First-principles data

Sc–Re pair (neutral atoms, isolated), lowest electronic state found, classical scattering, repulsive part of the potential, vs. center-of-mass energy by scalar-relativistic CCSD(T) (remark: not checked against measurements; less sure, as one determinant describes the pair poorly) -> diffusion cross-section Q⁽¹⁾ at E = 100 eV 3.99 Å², diffusion cross-section Q⁽¹⁾ at E = 300 eV 2.60 Å², diffusion cross-section Q⁽¹⁾ at E = 1000 eV 1.48 Å², diffusion cross-section Q⁽¹⁾ at E = 3000 eV 0.788 Å²
gaseous TiI3, name: titanium triiodide by CCSD(T)//ωB97X-D3(BJ) (remark: not checked against measurements) -> adiabatic electron affinity 2.48 eV
gas-phase dissociation SiF(NMe2) → Si(NMe2) + F by PBE0-D3(BJ)//ωB97X-D3(BJ) (remark: not checked against measurements) -> BDE(0 K) 6.11 eV
missing Pb atom at the 180° domain boundary on (110) in tetragonal PbTiO$_3$, a and b locked to those of SrTiO$_3$, defect with q = -2 at (0, 0, 0) (non-polar parent cell, fractional), A$_{wall}$ = 91 Å² per defect by LDA on r²SCAN+rVV10 geometries (remark: not checked against measurements; may not be converged with the cell's length) -> clean-wall barrier for an equal wall area 0.373 eV
solid Co(C14H20Si2) (C14H20Si2 has SMILES C[Si](C)(c1ccc[cH-]1)[Si](C)(C)[c-]1cccc1), crystallizing as discrete molecules in P21, with Z = 2 for the primitive cell by rev-vdW-DF2 -> Co-C bond length (avg.) 2.086 Å, shortest non-bonded C...H distance between molecules 2.58 Å, closest intermolecular H···H contact 2.32 Å, shortest non-bonded Si...H distance between molecules 3.45 Å, shortest non-bonded Co...C distance between molecules 4.31 Å
GaN, O interstitial defect (O$_{\mathrm{i}}$), lowest-energy structure taken separately for each charge by DD-r²SCAN (remark: not checked against measurements) -> algebraically smallest eigenvalue of P$_{ij}$, the elastic dipole tensor, in the -2 charge state with E$_F$ at the valence-band edge (positive if the crystal expands) 11.3 eV, middle eigenvalue of the elastic dipole tensor, charge state -2, E$_F$ at the valence band maximum (positive for lattice expansion) 11.3 eV, largest eigenvalue of the defect force-dipole tensor at charge -2, with the Fermi level at the valence band edge (positive when the defect expands the lattice) 18.6 eV
amorphous Ta2O5 with 4.7 OH per nm², carrying the product of O-H* + Ru(EtCp)2 → O-Ru(EtCp)* + EtCpH, reaction Ru(EtCp)* + H2 → RuH* + EtCpH, 1.27 nm² cell by ωB97M-V//r²SCAN+rVV10 (remark: not checked against measurements; one patch of a glass that a learned potential made; other bonds change too; the slab has a lower form) -> energy change of reaction from isolated reactants to adsorbed products 0.40 eV
bare RuAl(110), C atom (bonded to 3 H and C; one of 2 alike) of intact adsorbed ZnEt2, coverage 1.00 per nm² by r²SCAN+rVV10 (remark: at best metastable, as a reacted form is lower) -> length of the shortest carbon–hydrogen bond 1.09 Å, maximum C–H bond length 1.10 Å, carbon–carbon bond length 1.53 Å, height above the topmost non-hydrogen atom of the adsorbate-free surface 3.3 Å